DFT-PBEsol run on μ-phase Ta7Ni6 finished: ΔE_f = -0.3 eV/atom